DFT results

EuIrSn2 (Cmcm)
functional: r2SCAN meta-GGA
net spin moment: 0.0 μB/atom

Y2IrO6 (P42/mnm)
functional: r2SCAN meta-GGA
net spin moment: 0.0 μB/atom

ZnNi2F6 (P42/mnm)
functional: r2SCAN+U
net spin moment: 0.0 μB/atom

gadolinium disulfide (P21/c)
functional: r2SCAN meta-GGA
net spin moment: 0.0 μB/atom